DFT results

According to MACE-MPA-0+D3(BJ) (machine-learned potential), the calcium magnesium iodide CaMg2I6 in C2/m (remark: without LO-TO splitting) has a maximum zone-center phonon frequency (no LO-TO splitting) of 254 cm-1.
At the PET-OMat-S (machine-learned potential) level, the Fe-Co-Ni compound Fe2Co2Ni in C2/m (remark: without LO-TO splitting) shows a maximum zone-center phonon frequency (no LO-TO splitting) of 281 cm-1.
According to PBE+D3(BJ), Mg2SiSe6S in R3 (remark: without LO-TO splitting) has a maximum zone-center phonon frequency (no LO-TO splitting) of 469 cm-1.
According to SevenNet-l3i5 (machine-learned potential), NbSiC2 in R3m (remark: without LO-TO splitting) has a maximum zone-center phonon frequency (no LO-TO splitting) of 728 cm-1.
At the rev-vdW-DF2 level, a two-dimensional crystal of BN in P-6m2 (3-layer) (remark: without LO-TO splitting) shows a maximum zone-center phonon frequency (no LO-TO splitting) of 1344 cm-1.
At the PET-OMAD-S (machine-learned potential) level, Pb7S6Se in C2/m (remark: without LO-TO splitting) shows a maximum zone-center phonon frequency (no LO-TO splitting) of 209 cm-1.
At the PET-OMAD-S (machine-learned potential) level, the titanium platinum silicide TiPtSi2 in Pmn21 (remark: without LO-TO splitting) shows a maximum zone-center phonon frequency (no LO-TO splitting) of 383 cm-1.
At the EAM (force field) level, the Co-Ag-Cu compound CoAgCu in I4mm (remark: without LO-TO splitting) shows a maximum zone-center phonon frequency (no LO-TO splitting) of 230 cm-1.
At the PBEsol level, Ta2VC3 in I4/mmm (remark: without LO-TO splitting) shows a maximum zone-center phonon frequency (no LO-TO splitting) of 769 cm-1.
At the Stillinger-Weber (force field) level, Zn5SSe2Te2 in R3m (remark: without LO-TO splitting) shows a maximum zone-center phonon frequency (no LO-TO splitting) of 417 cm-1.
At the PET-OMat-S (machine-learned potential) level, the Ni-Al compound Ni2Al5 in R-3m (remark: without LO-TO splitting) shows a maximum zone-center phonon frequency (no LO-TO splitting) of 364 cm-1.
According to PET-OMAD-S+D3(BJ) (machine-learned potential), the cadmium zinc bromide CdZnBr4 in C2/m (remark: without LO-TO splitting) has a maximum zone-center phonon frequency (no LO-TO splitting) of 183 cm-1.
According to PBE, SnGe2SeTe2 in P3m1 (remark: without LO-TO splitting) has a maximum zone-center phonon frequency (no LO-TO splitting) of 172 cm-1.
At the PET-OMat-S (machine-learned potential) level, the Ta-W-Mo compound Ta2W2Mo in Cm (remark: without LO-TO splitting) shows a maximum zone-center phonon frequency (no LO-TO splitting) of 213 cm-1.
According to PET-OMat-S (machine-learned potential), the titanium manganese silicide TiMnSi2 in Pmn21 (remark: without LO-TO splitting) has a maximum zone-center phonon frequency (no LO-TO splitting) of 446 cm-1.
According to PBEsol, Ga2AlP2Sb in P3m1 (remark: without LO-TO splitting) has a maximum zone-center phonon frequency (no LO-TO splitting) of 418 cm-1.